Within DFT (r2SCAN), MnRhZn in P4/mmm is found to have a frozen-geometry energy gain of ferromagnetic over antiparallel order of -13.0 meV per magnetic atom, a change in E$_{AFM}$ − E$_{FM}$ per 1% volume expansion of 0.08 meV per magnetic atom, a volume expansion with ferromagnetically aligned spins relative to antiferromagnetically aligned spins of 0.03 % and a FM/AFM ratio of local magnetic moment magnitudes of 1.04.
ZrNbAl in P4/nmm was studied in DFT (r2SCAN), where its mass per unit volume equals 6.01 g/cc, its formation energy with respect to competing phases equals 56 meV per atom, its energy of cohesion equals 5.57 eV per atom and its total density of states (TDOS) at E$_{F}$ equals 0.89 per eV per atom.